We ran r2SCAN on an La atom dissolved interstitially in amorphous La2Si2O7 (in the +1 charge state, mean over the most stable site of each cell) (remark: this method missed its lab check; a learned potential made the glass) and found that its d_min(La–X), X = any neighbouring atom is 2.29 Å.